Compound & Space group & System & Theory & Remark & Overall reaction energy per atom removed [eV] \\
\hline
HfO$_{2}$ (bulk) & P21/c & etch reaction HfO2(s) + 4 CH3OH(g) → Hf(OCH3)4(g) + 2 H2O(g) & ωB97M-V//r2SCAN+rVV10 & only r2SCAN+rVV10 has a lab check's verdict & 2.01 \\